Calculated properties

| crystal | space group | functional | volume [Å^3/atom] |
|---|---|---|---|
| Mg2Hg3S4Se | #119 | AM05 | 25.5 |